First-principles data

gaseous SiOCl2 (name: dichlorooxosilicon) was studied in binary-encounter-Bethe (BEB) theory on G0W0 levels//ωB97X-D3(BJ) (remark: not checked against measurements), where its E(σ_max) for electron-impact ionization equals 76 eV.